DFT results

Ti3Cu (P4/mmm)
functional: HSE06
remark: doubtful: it includes the strain energy of another functional's geometry
heat of formation: -0.03 eV atom⁻¹

Cu2InBTeSe3 (P1)
functional: r²SCAN
heat of formation: -0.27 eV atom⁻¹

AcHgO$_{6}$I (P312)
functional: r²SCAN
heat of formation: -1.37 eV atom⁻¹

Sr$_{2}$Au$_{2}$AsPO$_{8}$ (Amm2)
functional: PBEsol+D3(BJ)
heat of formation: -1.82 eV atom⁻¹